formula; symmetry; system; theory; remark; defect-induced change in the 4f binding energy of one hafnium atom 3.3 Å from the center of the defect (initial-state model, relative to the perfect crystal) [eV]; defect-induced change in the 4f binding energy of one hafnium atom 3.6 Å from the center of the defect (initial-state model, relative to the perfect crystal) [eV]; defect-induced change in the 4f binding energy of one hafnium atom 4.3 Å from the center of the defect (initial-state model, relative to the perfect crystal) [eV]; defect-induced change in the 4f binding energy of one hafnium atom 4.5 Å from the center of the defect (initial-state model, relative to the perfect crystal) [eV]
monoclinic HfO2; P21/c, #14; Nb(Hf)–Vac(Hf) complex, q = -3; r²SCAN; such values missed their lab check, which had only other elements; -0.48; -0.90; -0.86; -0.62